First-principles data

Na3Li2RuO4 (C2); HSE03; net spin moment 0.30 μ_B/atom